DFT results

PBEsol predicts that Ge1 Mg3 Se4 (#121) (on the lattice of Mg3SnSe4) has a lowest optical phonon at the zone centre (negative if imaginary) of 63.32 cm⁻¹, a mean electronic relative permittivity of 6.143, a long-wavelength refractive index (mean over directions) of 2.478 and a birefringence (extraordinary less ordinary index) of -0.071. PBEsol predicts that C54 RuAl₂ (+1.5% uniaxial strain along [010], other dimensions held) has a lowest optical phonon at the zone centre (negative if imaginary) of 132.3 cm⁻¹. r²SCAN predicts that MgGaInSe2Te2 (C2) has a lowest optical phonon at the zone centre (negative if imaginary) of 59.90 cm⁻¹, a mean electronic relative permittivity of 6.855 and a long-wavelength refractive index (mean over directions) of 2.618. HSE06 gives As1 La2 O2 Sb1 Zn2 (#99) (+0.8% biaxial strain in the (001) plane) a lowest optical phonon at the zone centre (negative if imaginary) of 53.91 cm⁻¹. HSE06 gives S5 Te1 Zn6 (#8) (-1% uniaxial strain along [010]) a lowest optical phonon at the zone centre (negative if imaginary) of 49.12 cm⁻¹. r²SCAN predicts that CoGe2 (Cmce) (+5.4% shear strain between [001] and [100]) has a lowest optical phonon at the zone centre (negative if imaginary) of 111.9 cm⁻¹. PET-OMat-S (machine-learned potential) gives Al2 Co3 Ti1 (#123) a lowest optical phonon at the zone centre (negative if imaginary) of 145.2 cm⁻¹. rVV10 predicts that Hf1 Pt1 Se6 Sn1 (#146) (-2.4% biaxial strain in the (0001) plane) has a lowest optical phonon at the zone centre (negative if imaginary) of -37.73 cm⁻¹. r²SCAN gives Cs4RbCuO2Te (P4/mmm) (+1.12% shear strain between [110] and [001]) a lowest optical phonon at the zone centre (negative if imaginary) of 28.94 cm⁻¹. PET-MAD-S 1.6 (machine-learned potential) gives ordered Zr₀.₅Hf₀.₅Ir₃ (#123) a lowest optical phonon at the zone centre (negative if imaginary) of 105.7 cm⁻¹. PBEsol gives delta′-Ti₂N (#141) (-3% biaxial strain in the (100) plane, other dimensions held) a lowest optical phonon at the zone centre (negative if imaginary) of 233.1 cm⁻¹. PET-OMat-S (machine-learned potential) predicts that Al1 Mo3 Nb2 (#166) has a lowest optical phonon at the zone centre (negative if imaginary) of 121.7 cm⁻¹. PBEsol gives Ga2 Ni2 Sn1 (#164) (-4.5% biaxial strain in the (0001) plane) a lowest optical phonon at the zone centre (negative if imaginary) of 133.3 cm⁻¹. PET-OMAD-S (machine-learned potential) gives ordered Mg₂Sn₀.₅Si₀.₅O₄ (#216) a lowest optical phonon at the zone centre (negative if imaginary) of 154.8 cm⁻¹, a mean lattice thermal conductivity at 300 K of 10.61 W/(m K) and a mean lattice thermal conductivity at 300 K with a single isotope of each element of 10.83 W/(m K). MACE-MPA-0 (machine-learned potential) gives Be5 Mg1 S2 Te4 (#156) a lowest optical phonon at the zone centre (negative if imaginary) of 26.23 cm⁻¹. BLYP gives B1 Mn2 (#140) a lowest optical phonon at the zone centre (negative if imaginary) of 186.9 cm⁻¹.